DFT results

Calculations on MgPb3Zn2Te6 in P3m1 with PBEsol yield an average electron effective mass of 0.58 m₀.

Calculations on ordered WSe1.5Te0.5 in P-6m2 (P3m1 atomic arrangement with 15% mixed pairs) with GLLB-SC yield an average electron effective mass of 0.43 m₀.

Calculations on LiBiNF in R3m with PBE+D3(BJ) yield an average electron effective mass of 0.66 m₀.

Calculations on ordered MoSe1.5Te0.5 in P3m1 with r2SCAN+rVV10 (remark: doubtful) yield an average electron effective mass of 0.55 m₀.

With LDA, we obtain for RbGaO2 in Fd-3m (-1% biaxial strain in the (001) plane) an average electron effective mass of 0.31 m₀.

With PBEsol, we obtain for Sb2WO6 in Aea2 (+1% biaxial strain parallel to (010)) (remark: doubtful) an average electron effective mass of 1.55 m₀.

With LDA, we obtain for ordered Mg0.4Zn0.6O in R-3m an average electron effective mass of 0.29 m₀.

Calculations on Pb2GeS3 in P-3m1 with TASK (remark: doubtful) yield an average electron effective mass of 0.18 m₀.

Calculations on SnS2O6 in Pa-3 with LDA yield an average electron effective mass of 0.34 m₀.

With rev-vdW-DF2, we obtain for Ge4S2SeTe in Pm (remark: doubtful) an average electron effective mass of 0.33 m₀.

Calculations on GeSi3O8 in Pmmm (-1.5% uniaxial strain along [001]) with PBEsol yield an average electron effective mass of 0.43 m₀.

Calculations on trigonal K1.5Na0.5CrO4 (+2% biaxial strain parallel to (10-10)) with PBEsol yield an average electron effective mass of 4.07 m₀.

Calculations on Ba3MgNb2O9 in P-3m1 (at 5 GPa) with GLLB-SC yield an average electron effective mass of 0.88 m₀.

With PBEsol, we obtain for Ga2Al2GeO8 in C2/m (at 1.5 GPa) an average electron effective mass of 0.34 m₀.

Calculations on MgZnSn2O6 in R3 with LDA yield an average electron effective mass of 0.24 m₀.

Calculations on Na2ZnSiO4 in Pc (+1.2% biaxial strain parallel to (001)) with r2SCAN yield an average electron effective mass of 0.43 m₀.

With PBE, we obtain for Al2GaP2As in P3m1 (-1.5% biaxial strain parallel to (10-10)) an average electron effective mass of 0.35 m₀.

With rev-vdW-DF2, we obtain for In3Ga3S2Se4 in Cm (-3% uniaxial deformation along [100], cell otherwise fixed) an average electron effective mass of 0.08 m₀.

Measurements on BaTiO3 (phase not stated) find an electron mass of 10 m_e (smallest effective mass, slightly oxygen-deficient). Calculations on rhombohedral BaTiO3 with GLLB-SC yield an average electron effective mass of 1.20 m₀.

With r2SCAN, we obtain for ScPb2TaO6 in Pmm2 (-1% [001] uniaxial strain) an average electron effective mass of 0.34 m₀.

With PBEsol, we obtain for CdHfO3 in C2/m an average electron effective mass of 0.40 m₀.

With LDA, we obtain for ordered In0.2Al0.8As0.8Sb0.2 in Imm2 (+2.4% uniaxial deformation along [100], cell otherwise fixed) an average electron effective mass of 0.09 m₀.

With PBE+D3(BJ), we obtain for W3MoS4Se4 in P3m1 (+1.2% uniaxial strain along [1-100]) (remark: doubtful) an average electron effective mass of 0.60 m₀.

With LDA, we obtain for Li3Ag3Cl5Br in P3m1 an average electron effective mass of 0.34 m₀.